When ReGe2 [I4/mmm] is calculated with PET-MAD-S 1.6 (machine-learned potential), the ΘD (elastic) is 269.1 K. When In2GaSb3 [Imm2] is calculated with DFT (PBEsol), the ΘD (elastic) is 209.2 K. When GaB3PSb2As [Pm] is calculated with PET-OMat-S (machine-learned potential), the ΘD (elastic) is 431.9 K. We ran DFT (PBEsol) on bcc Fe [Im-3m] and found that its ΘD (elastic) is 515.5 K. As measured, it has a Debye temperature of 467 K (α, bulk). When Al8As7Sb [Pm] is calculated with PET-OMat-S (machine-learned potential), the ΘD (elastic) is 368.9 K. We ran r2SCAN meta-GGA on marcasite FeTe2 [Pnnm] and found that its ΘD (elastic) is 372.1 K. When wurtzite GaAs [P63mc] is calculated with LAK, the ΘD (elastic) is 350.0 K. Experimentally, GaAs (cubic, F-43m) has a Debye temperature of 344 K. We ran DFT (PBE) on LaAg [Pm-3m] and found that its ΘD (elastic) is 152.0 K. Experiment gives it a Debye temperature of 125 K (cubic, calorimetric).